Calculated properties

formula & space group & system & theory & remark & result \\
\hline
Y3Ag3PbSi2 & P-6 & - & DFT (PBE) & doubtful: the average over energy may be far from the value at the Fermi level itself, and can even change the other way & mean density of states in a window of roughly ±0.4 eV centred on E$_F$ 0.238 states/eV per atom \\
VSSe & P3m1, trigonal & - & DFT (r2SCAN) & - & mean density of states in a window of roughly ±0.4 eV centred on E$_F$ 0.239 states/eV per atom; spin polarization around the Fermi energy -18.49 %; maximum atom-resolved spin moment 1.044 μ_B \\
Hf2ZrTa3N6 & P-62m & - & DFT (PBE) & - & mean density of states in a window of roughly ±0.4 eV centred on E$_F$ 0.349 states/eV per atom \\
Fe$_2$PtNi & Cmmm, orthorhombic & neutral V$_\text{Ni}$, 32-atom cell & DFT (r2SCAN) & - & mean density of states in a window of roughly ±0.4 eV centred on E$_F$ 0.626 states/eV per atom; spin polarization around the Fermi energy -56.24 %; net μ$_{spin}$ per cell 56.02 μ_B; maximum atom-resolved spin moment 3.166 μ_B \\
Al$_2$SbBi & P4mm, tetragonal & - & optB88-vdW & - & mean density of states in a window of roughly ±0.4 eV centred on E$_F$ 0.206 states/eV per atom \\
Pt$_4$GeSi$_3$ & Pm, monoclinic & Zn$_\text{Si}$ (site 1 of 3), 8.33% Zn & revPBE & - & mean density of states in a window of roughly ±0.4 eV centred on E$_F$ 0.241 states/eV per atom \\
WC-type NbN & P-6m2 & Sn substituting for Nb, under +0.75% of biaxial strain in the (0001) plane, 25% Sn & WC & - & mean density of states in a window of roughly ±0.4 eV centred on E$_F$ 0.280 states/eV per atom \\
In$_2$CO & R3m, rhombohedral & P$_\text{O}$, 1 in 7 & PBE+D4 & - & mean density of states in a window of roughly ±0.4 eV centred on E$_F$ 0.176 states/eV per atom \\
TiMoN$_2$ & P$\bar{3}$m1, trigonal & neutral H$_\text{i}$, under +0.5% of biaxial strain in the (0001) plane, 36-atom cell & rev-vdW-DF2 & - & mean density of states in a window of roughly ±0.4 eV centred on E$_F$ 0.334 states/eV per atom \\
Ni$_3$PdSi$_4$ & Pm, monoclinic & In$_\text{Si}$ (site 4 of 4), 25% In & DFT (PBEsol) & - & mean density of states in a window of roughly ±0.4 eV centred on E$_F$ 0.289 states/eV per atom \\
TiMo$_3$C$_2$N$_2$ & P$\bar{3}$m1, trigonal & P$_\text{C}$, 12.5% P & WC & - & mean density of states in a window of roughly ±0.4 eV centred on E$_F$ 0.352 states/eV per atom \\
InAl$_3$C$_3$ & P$\bar{6}$m2, hexagonal & neutral Al$_\text{In}$, 28-atom cell & LAK & - & mean density of states in a window of roughly ±0.4 eV centred on E$_F$ 0.140 states/eV per atom \\
Ta3Fe & Fm-3m & - & DFT (PBE) & - & mean density of states in a window of roughly ±0.4 eV centred on E$_F$ 0.868 states/eV per atom; spin polarization around the Fermi energy 0.09 %; maximum atom-resolved spin moment 0.473 μ_B; intraband plasma frequency ω$_p$ (isotropic average) 4.711 eV; directionally averaged resistivity–mean free path product 10.96 10⁻¹⁶ Ω m²; alloy formation energy referenced to the Im$\bar{3}$m phases of tantalum and iron 18.67 meV atom⁻¹ \\
Ti$_8$Si$_7$Ge & P2/m, monoclinic & neutral V$_\text{Si}$ (site 2 of 5), 32-atom cell & DFT (PBEsol) & - & mean density of states in a window of roughly ±0.4 eV centred on E$_F$ 0.673 states/eV per atom \\
B2 NiAl & Pm$\bar{3}$m, cubic & Cr$_\text{Al}$, 1 in 16 & DFT (PBE) & - & mean density of states in a window of roughly ±0.4 eV centred on E$_F$ 0.469 states/eV per atom; spin polarization around the Fermi energy -3.24 %; net μ$_{spin}$ per cell 3.685 μ_B; maximum atom-resolved spin moment 2.820 μ_B \\
Hf2ZrN2 & R-3m & - & DFT (PBE) & - & mean density of states in a window of roughly ±0.4 eV centred on E$_F$ 0.422 states/eV per atom \\
YAs & I4/mmm, tetragonal & - & DFT (r2SCAN) & - & mean density of states in a window of roughly ±0.4 eV centred on E$_F$ 0.087 states/eV per atom \\
rock-salt GeC & - & - & optB86b-vdW & - & mean density of states in a window of roughly ±0.4 eV centred on E$_F$ 0.353 states/eV per atom \\
SnPbSi$_3$Ge$_5$ & Cm, monoclinic & - & WC & - & mean density of states in a window of roughly ±0.4 eV centred on E$_F$ 0.093 states/eV per atom \\
RuCu$_2$Al$_6$ & P$\bar{3}$m1, trigonal & - & DFT (PBE) & - & mean density of states in a window of roughly ±0.4 eV centred on E$_F$ 0.382 states/eV per atom \\
PbSiGe$_2$ & P$\bar{4}$m2, tetragonal & B$_\text{Si}$, 1 in 8 & DFT (PBEsol) & doubtful & mean density of states in a window of roughly ±0.4 eV centred on E$_F$ 0.172 states/eV per atom \\
Pt$_3$ZnS$_4$O$_2$ & Amm2, orthorhombic & - & DFT (PBE) & - & mean density of states in a window of roughly ±0.4 eV centred on E$_F$ 0.167 states/eV per atom; alloy formation enthalpy from the Cmmm parent compounds Pt$_3$ZnO$_6$ and Pt$_3$ZnS$_6$ 61.48 meV atom⁻¹ \\
SnGe$_7$ & P$\bar{4}$3m, cubic & neutral V$_\text{Sn}$, 32-atom cell & GFN1-xTB (tight binding) & - & mean density of states in a window of roughly ±0.4 eV centred on E$_F$ 0.298 states/eV per atom \\
zeta′-Au$_5$Sn & - & Al$_\text{Sn}$, 1 in 4 & DFT (LDA) & - & mean density of states in a window of roughly ±0.4 eV centred on E$_F$ 0.301 states/eV per atom \\